Calculated properties

We ran DFT (LDA) on the (010) surface of La3Al3Si (space group Imm2) (8.8 Å film) (remark: doubtful: it includes the strain energy of another functional's geometry) and found that its surface energy γ is 1.2 J m⁻².
We ran DFT-HSE06 on the PdY₅Te₄ (110) surface (space group No. 87) (film 13.4 angstroms in thickness) (remark: doubtful: it includes the strain energy of another functional's geometry) and found that its surface energy γ is 0.5 J m⁻².
When the AlGaSrSe₄ (101) surface (space group No. 125) (film 9.6 angstroms in thickness) is calculated with DFT-PBEsol, the surface energy γ is 0.6 J m⁻².
When the (110) surface of Cu2HgGeS2Te2 (space group Fmm2) (11.6 Å film) is calculated with DFT-HSE06 (remark: doubtful: it includes the strain energy of another functional's geometry), the surface energy γ is 0.3 J m⁻².
When the NiCo₂ (100) surface (space group No. 139) (film 6.1 angstroms in thickness) is calculated with MEAM (force field), the surface energy γ is 2.1 J m⁻².
When the Rh₃Ti₂ (001) surface (space group No. 139) (film 7.5 angstroms in thickness) is calculated with r2SCAN+rVV10 (remark: doubtful: it includes the strain energy of another functional's geometry), the surface energy γ is 2.1 J m⁻².
When the Au₂CsF₇ (001) surface (space group No. 15) (film 9.4 angstroms in thickness) is calculated with DFT-PBEsol, the surface energy γ is 0.1 J m⁻².
When the In₂IrO₆ (001) surface (space group No. 136) (film 4.9 angstroms in thickness) is calculated with r2SCAN+D3(BJ) (remark: doubtful: it includes the strain energy of another functional's geometry), the surface energy γ is 1.9 J m⁻².
When the (001) surface of LaIr4B4 (space group P42/n) (4.0 Å film) is calculated with MS0 (remark: doubtful: it includes the strain energy of another functional's geometry), the surface energy γ is 2.1 J m⁻².
We ran DFT-r2SCAN on the RhKRb₂F₆ (110) surface (space group No. 225) (film 6.3 angstroms in thickness) and found that its surface energy γ is 0.3 J m⁻².
We ran vdW-DF3-opt2 on the D019 SnNi₃ (101̄0) surface (film 4.5 angstroms in thickness) (remark: doubtful: it includes the strain energy of another functional's geometry) and found that its surface energy γ is 1.5 J m⁻².
When the Al₅Rh₂Hf (100) surface (space group No. 139) (film 6.1 angstroms in thickness) is calculated with DFT-PBEsol, the surface energy γ is 2.0 J m⁻².
We ran MS0 on the (11-20) surface of CuInSn (space group R-3m) (8.9 Å film) (remark: doubtful: it includes the strain energy of another functional's geometry) and found that its surface energy γ is 0.7 J m⁻².
When the ordered Hf₀.₅Zr₀.₅As₀.₅P₀.₅ (112̄0) surface (space group No. 160) (film 7.3 angstroms in thickness) is calculated with r2SCAN+rVV10 (remark: doubtful: it includes the strain energy of another functional's geometry), the surface energy γ is 2.0 J m⁻².
When the Pb₃Mg₂S₃Se₂ (112̄0) surface (space group No. 160) (film 6.0 angstroms in thickness) is calculated with MS2 (remark: doubtful: it includes the strain energy of another functional's geometry), the surface energy γ is 0.6 J m⁻².
When the Ti₂WO₆ (101̄0) surface (space group No. 162) (film 12.9 angstroms in thickness) is calculated with DFT-HSE06 (remark: doubtful: it includes the strain energy of another functional's geometry), the surface energy γ is 1.1 J m⁻².
When the LiNa₂PSe₄ (100) surface (space group No. 82) (film 10.7 angstroms in thickness) is calculated with PET-OMAD-S+D3(BJ) (machine-learned potential), the surface energy γ is 0.4 J m⁻².
We ran DFT-PBEsol on the (001) surface of LaAl3O6 (space group C2/c) (10.9 Å film) and found that its surface energy γ is 1.6 J m⁻².
We ran DFT-r2SCAN on the CrTi₄N₅ (001) surface (space group No. 139) (film 10.4 angstroms in thickness) (remark: not the ground state) and found that its surface energy γ is 1.7 J m⁻².
When the quaternary Heusler SnCoRhMn (110) surface (film 8.6 angstroms in thickness) is calculated with DFT (LDA) (remark: doubtful: it includes the strain energy of another functional's geometry), the surface energy γ is 2.0 J m⁻².
We ran DFT-r2SCAN on the CuCaAs (101̄0) surface (space group No. 189) (film 11.7 angstroms in thickness) and found that its surface energy γ is 1.0 J m⁻².
We ran GAM on the SnZnCu₂SeTe₃ (010) surface (space group No. 8) (film 8.5 angstroms in thickness) (remark: doubtful: it includes the strain energy of another functional's geometry) and found that its surface energy γ is 0.3 J m⁻².
We ran r2SCAN+SOC on the ZnBeGe₂As₄ (100) surface (space group No. 121) (film 13.8 angstroms in thickness) (remark: doubtful: it includes the strain energy of another functional's geometry) and found that its surface energy γ is 1.0 J m⁻².
When the (11-20) surface of LiRuO3 (space group R3c) (10.0 Å film) is calculated with DFT-r2SCAN (remark: doubtful: it includes the strain energy of another functional's geometry), the surface energy γ is 1.1 J m⁻².
We ran PBEsol+U on the (100) surface of AgZnPO4 (space group I-4) (12.8 Å film) (remark: doubtful: it includes the strain energy of another functional's geometry) and found that its surface energy γ is 0.6 J m⁻².
When the (001) surface of Ag2ClF2 (space group Fddd) (4.7 Å film) is calculated with DFT-HSE06 (remark: doubtful: it includes the strain energy of another functional's geometry), the surface energy γ is 0.2 J m⁻².
When the FeTa₅ (101) surface (space group No. 123) (film 6.0 angstroms in thickness) is calculated with DFT-r2SCAN, the surface energy γ is 3.0 J m⁻².
We ran DFT-HSE06 on the Ga₂Sr₂Ge (010) surface (space group No. 12) (film 6.3 angstroms in thickness) (remark: doubtful: it includes the strain energy of another functional's geometry) and found that its surface energy γ is 0.7 J m⁻².
When the (101) surface of LiLuS2 (space group I41/amd) (9.5 Å film) is calculated with MACE-MPA-0 (machine-learned potential), the surface energy γ is 0.5 J m⁻².
When the (100) surface of Ti2VSi2Ge (space group Cmmm) (10.6 Å film) is calculated with DFT-HSE06 (remark: doubtful: it includes the strain energy of another functional's geometry), the surface energy γ is 1.6 J m⁻².
We ran SevenNet-l3i5 (machine-learned potential) on the Ru₂USi₂ (100) surface (space group No. 139) (film 8.2 angstroms in thickness) (remark: not the ground state) and found that its surface energy γ is 1.9 J m⁻².
We ran DFT-r2SCAN on the SnNi₂Ce₂ (010) surface (space group No. 71) (film 11.5 angstroms in thickness) (remark: doubtful: it includes the strain energy of another functional's geometry) and found that its surface energy γ is 1.0 J m⁻².